Calculated properties

| formula | symmetry | functional | atomic volume [A^3/atom] |
|---|---|---|---|
| tetragonal Rb<sub>3</sub>K(BF<sub>4</sub>)<sub>4</sub> | No. 115 | r2SCAN | 14.5 |
| trigonal LaZnO<sub>2</sub> | No. 164 | r2SCAN | 19.6 |
| monoclinic CuSc<sub>2</sub>O<sub>3</sub>(TeO<sub>3</sub>) | No. 14 | r2SCAN | 12.5 |
| hexagonal BaRu<sub>2</sub>O<sub>5</sub> | No. 186 | r2SCAN | 12.9 |